First-principles data

TiCrIrZn intermetallic in F-43m (uniaxial ε_[001] = -3%, ε⊥ = 0) was studied in rSCAN, where its density of states within about 0.2 eV of the Fermi level equals 0.119 states/eV per atom, its spin polarisation near the Fermi level equals 12.93 % and its largest spin moment on one atom equals 2.904 μB.